Computed values

BaPtZn (P6_3/mmc, hexagonal) by r²SCAN → unscreened Drude plasma frequency ħω_p 4.07 eV, smallest principal Drude plasma energy ħω_p 3.40 eV, lowest-energy plasmon 6.36 eV, plasmonic figure of merit −ε′/ε″ at 633 nm 0.19, total solar absorptance of an opaque surface 48 %, daylight transmission at 10 nm thickness 38 %
Y4NiCu3 (Pm, monoclinic) by r²SCAN → unscreened Drude plasma frequency ħω_p 2.88 eV, smallest principal Drude plasma energy ħω_p 2.77 eV, lowest-energy plasmon 12.79 eV, plasmonic figure of merit −ε′/ε″ at 633 nm 0.38, total solar absorptance of an opaque surface 39 %, daylight transmission at 10 nm thickness 32 %
VMoCr2 (F-43m, cubic) by r²SCAN → unscreened Drude plasma frequency ħω_p 5.26 eV, lowest-energy plasmon 10.56 eV, total solar absorptance of an opaque surface 41 %, daylight transmission at 10 nm thickness 11 %, average imaginary part of the interband relative permittivity (800–2500 nm) 26
Y2Ir5B2 (R-3m, rhombohedral) by r²SCAN → unscreened Drude plasma frequency ħω_p 2.20 eV, smallest principal Drude plasma energy ħω_p 1.91 eV, lowest-energy plasmon 16.20 eV, total solar absorptance of an opaque surface 40 %, daylight transmission at 10 nm thickness 18 %, hyperbolic window width 0.00 eV
Zr2CuAuGa2 (P3m1, trigonal) by r²SCAN → unscreened Drude plasma frequency ħω_p 2.31 eV, smallest principal Drude plasma energy ħω_p 1.85 eV, lowest-energy plasmon 14.10 eV, total solar absorptance of an opaque surface 48 %, daylight transmission at 10 nm thickness 20 %, hyperbolic window width 0.00 eV
ordered Hf0.25Zr0.75Al2 (P3m1, trigonal) by r²SCAN → unscreened Drude plasma frequency ħω_p 2.19 eV, smallest principal Drude plasma energy ħω_p 2.08 eV, lowest-energy plasmon 16.59 eV, total solar absorptance of an opaque surface 42 %, daylight transmission at 10 nm thickness 18 %, hyperbolic window width 0.00 eV
La4NiGa3 (Pmm2, orthorhombic) by r²SCAN → unscreened Drude plasma frequency ħω_p 2.39 eV, smallest principal Drude plasma energy ħω_p 2.18 eV, lowest-energy plasmon 12.01 eV, plasmonic figure of merit −ε′/ε″ at 633 nm 0.07, total solar absorptance of an opaque surface 42 %, daylight transmission at 10 nm thickness 21 %
Hf5NiSn3 (P63/mcm) by r²SCAN → unscreened Drude plasma frequency ħω_p 3.09 eV, smallest principal Drude plasma energy ħω_p 2.23 eV, total solar absorptance of an opaque surface 47 %, daylight transmission at 10 nm thickness 26 %, average imaginary part of the interband relative permittivity (800–2500 nm) 30
skutterudite SrRu4Sb12 by r²SCAN → unscreened Drude plasma frequency ħω_p 1.70 eV, lowest-energy plasmon 16.23 eV, total solar absorptance of an opaque surface 54 %, daylight transmission at 10 nm thickness 18 %, average imaginary part of the interband relative permittivity (800–2500 nm) 12
LaPd7Bi2 (I4/mmm, tetragonal) by r²SCAN → unscreened Drude plasma frequency ħω_p 3.67 eV, smallest principal Drude plasma energy ħω_p 3.49 eV, lowest-energy plasmon 10.05 eV, total solar absorptance of an opaque surface 44 %, daylight transmission at 10 nm thickness 23 %, hyperbolic window width 0.00 eV
CaAu8Ga4 (I4/mmm) by r²SCAN → unscreened Drude plasma frequency ħω_p 6.05 eV, smallest principal Drude plasma energy ħω_p 5.68 eV, plasmonic figure of merit −ε′/ε″ at 633 nm 1.0, total solar absorptance of an opaque surface 24 %, daylight transmission at 10 nm thickness 26 %, hyperbolic window width 0.00 eV
Nb2MoIn (P4/mmm, tetragonal) by r²SCAN → unscreened Drude plasma frequency ħω_p 4.28 eV, smallest principal Drude plasma energy ħω_p 3.20 eV, lowest-energy plasmon 17.76 eV, total solar absorptance of an opaque surface 42 %, daylight transmission at 10 nm thickness 13 %, hyperbolic window width 0.00 eV